## Pb2STe in C2/m, -1.5% uniaxial strain along [001]
GGA-PBEsol results
remark: doubtful: the gap is so narrow that the bands may be inverted
electron effective mass m*: 0.12 m₀

## K3PS2Se2 in Fmm2
GGA-PBE results
electron effective mass m*: 0.91 m₀

## ordered In0.5Ga0.5Se0.5Te0.5, freestanding sheet, biaxial in-plane strain ε = +2.4%
GGA-PBE results
electron effective mass m*: 0.17 m₀

## In3AlGa2P6 in #157, ε_biax = -1% in the (0001) plane
optB86b-vdW results
electron effective mass m*: 0.13 m₀

## Mg5S3SeTe in R3m
GGA-PBEsol results
electron effective mass m*: 0.22 m₀

## GaAlO3 in R3c, +0.8% biaxial strain in the (0001) plane
GGA-PBE results
electron effective mass m*: 0.31 m₀

## ordered Sn1.5Ge0.5SiN4 in #44
GGA-PBEsol results
electron effective mass m*: 0.19 m₀

## ordered Hf0.5Zr0.5O2 in #7, ε_biax = +1% in the (100) plane
GGA-PBEsol results
electron effective mass m*: 1.28 m₀

## cubic LaAlO3 in #221, ε_[110] = +3%, uniaxial
GGA-PBE results
electron effective mass m*: 0.56 m₀

## CsKMgSe2 in #115, P = 3 GPa
GLLB-SC results
electron effective mass m*: 0.45 m₀

## ordered AlTa0.5Nb0.5O4 in #82
GGA-PBE results
electron effective mass m*: 3.02 m₀

## K2SrH2Br2 in P4/mmm
r2SCAN+D3(BJ) results
electron effective mass m*: 0.75 m₀

## Mg5Sn2O7 in #12
GGA-PBE results
electron effective mass m*: 0.40 m₀

## 33R-SiC
r²SCAN results
electron effective mass m*: 0.47 m₀
experiment: SiC (α, P63mc): electron mass 0.6 m_e (averaged effective mass)

## In3B4N7 in Cm, at 2 GPa
rVV10 results
electron effective mass m*: 0.49 m₀

## LiNbO3-type ZnTiO3 in #161, ε_[1-100] = +1%, uniaxial
GGA-PBE results
remark: doubtful
electron effective mass m*: 2.11 m₀